Simulation summary

## NiCoMg in Imma
DFT (r2SCAN) results
reflectivity at 450 nm: 59 %
reflectivity at 550 nm: 64 %
reflectivity at 633 nm: 66 %
reflectivity at 650 nm: 67 %

## WCr2CuO8 in Cmmm
r²SCAN+U results
Cu spin moment magnitude (with SOC): 0.76 μB
Cr spin moment magnitude (with SOC): 1.90 μB
net spin magnetic moment including spin–orbit interaction: 3.00 μB per formula unit

## MoHS in P21/m
r²SCAN+rVV10 results
first-neighbor distance r(Mo–H): 1.90 Å
first-neighbor distance r(Mo–S): 2.36 Å

## Ti2BaP2O in P4/mmm
DFT (r2SCAN) results
per-atom electron population of the occupied Ba(5p) states: 6.0
occupied Ba 5p band centre relative to E_F: -14.04 eV
per-atom electron population of the occupied Ti(3d) states: 2.6
occupied Ti 3d band centre relative to E_F: -2.97 eV
per-atom electron population of the occupied P(3p) states: 4.3
occupied P 3p band centre relative to E_F: -2.87 eV

## Fe4Pd15Sn in P4/mmm
DFT (r2SCAN) results
DOS at the Fermi level (SOC included): 0.41 per eV per atom

## Sn2GaPd9 in P4/mmm
DFT (r2SCAN) results
resistivity–mean free path product along the worst axis: 15.0 ×10⁻¹⁶ Ω m²

## YNiPb in Pnma
DFT (r2SCAN) results
bulk modulus B: 91 GPa

## Mg14YCa in P-6m2
DFT (r2SCAN) results
per-atom electron population of the occupied Y(4d) states: 3.1
occupied Y 4d band centre relative to E_F: -1.17 eV

## Am2RaCs2O7 in I4/mmm
DFT (r2SCAN) results
CBM effective mass: 3.90 m_0

## IrCs2BrCl5 in I4mm
hybrid DFT (HSE06) results
maximum absolute site-projected moment within Ir spheres: 0.61 μB

## lanthanum tantalate in C2/c
DFT (r2SCAN) results
shear modulus of elasticity: 59.8 GPa
modulus of elasticity in tension: 157 GPa
negative ratio of transverse to axial strain: 0.31
theoretical density: 7.69 g/cm3
bulk modulus (K): 133 GPa
universal anisotropy index A^U: 0.47

## Ag5Mg5Ca2 in Pmmm
DFT (r2SCAN) results
real permittivity ε′ at 633 nm: -14
Im(ε) at 633 nm: 6.1

## TiCrN in P4/nmm
DFT (r2SCAN) results
per-atom electron population of the occupied Cr(3d) states: 5.0
occupied Cr 3d band centre relative to E_F: -2.58 eV
per-atom electron population of the occupied Ti(3d) states: 2.5
occupied Ti 3d band centre relative to E_F: -3.74 eV
per-atom electron population of the occupied N(2p) states: 4.2
occupied N 2p band centre relative to E_F: -5.79 eV

## AcNdNa2Te4 in P2/m
r²SCAN+rVV10 results
CBM effective mass: 0.50 m_0

## Np3RhRb2O12 in P-1
DFT (r2SCAN) results
DOS effective mass m_d* of the conduction band: 3.8 m_0
conduction band effective density of states N_c at room temperature: 1.9e+20 cm^-3
energy difference from the first conduction band to the next with the same spin: 1.13 eV
energy distance to the bottom of the conduction band of opposite spin: 1.14 eV
effective mass of a hole (m*_h): 3.2 m_0
hole density-of-states effective mass: 3.1 m_0

## Li6AsS5At in P1
r²SCAN shifted to the HSE06 gap results
index of refraction at 589 nm for light polarized almost perpendicular to the ac-plane: 2.13
n at 589 nm along the indicatrix axis 8° from the crystallographic c axis: 2.14
principal refractive index at 589 nm (25° from a): 2.15

## Na2VCO7S in P21/m
r²SCAN+U results
V/N: 13.0 A^3/atom

## BaPb2B2O6 in P-3
r²SCAN+rVV10 results
electron mass m* in the basal (ab) plane: 0.82 m_0
electron effective mass along c: 3.0 m_0

## Sn2Ag5Mg2 in Amm2
DFT (r2SCAN) results
real permittivity ε′ at 633 nm: -17
Im(ε) at 633 nm: 24

## Ag3KO2 in Ibam
DFT (r2SCAN) results
E(VB) − E(VB−1): 0.20 eV

## Zn4RuSc5 in P4/mmm
DFT (r2SCAN) results
shear modulus of elasticity: 55.1 GPa
modulus of elasticity in tension: 138 GPa
negative ratio of transverse to axial strain: 0.25
theoretical density: 5.40 g/cm3
bulk modulus (K): 92.5 GPa
universal anisotropy index A^U: 0.45

## TlCuHgBr4 in P21/m
r²SCAN+rVV10 results
V/N: 28.1 A^3/atom

## In4Pt4Y in P63/mmc
DFT (r2SCAN) results
resistivity–mean free path product along the worst axis: 54.8 ×10⁻¹⁶ Ω m²

## GdBa4SbO8 in Cmmm, Mössbauer signal from 121Sb nuclei
DFT (r2SCAN) results
antimony isomer shift referenced to InSb: 8.05 mm/s
nuclear quadrupole coupling constant of antimony: -0.61 mm/s
EFG tensor eigenvalue V_zz for Sb: 1.40 ×10²¹ V/m²
EFG asymmetry parameter η at the Sb site: 0.67